First-principles data

antipolar orthorhombic (Pbca) ZrO2 with Y on 6.25% of the cation sites and compensating vacancies on 1.56% of the O sites, with the dopants filling adjacent cation planes in turn, normal to the polar phase's b axis (stress-free, Zr30Y2O63 cell) was studied in PBEsol (remark: not checked against measurements), where its calculated band gap (counting any defect levels) equals 3.51 eV.

the 8-formula-unit SrTiO3 perovskite supercell with 1 Ga substituted for Ti and 1 F for O (lowest-energy configuration found, zero stress, space group Pm) was studied in PBEsol (remark: not checked against measurements; its symmetry isn't settled), where its calculated band gap equals 1.91 eV.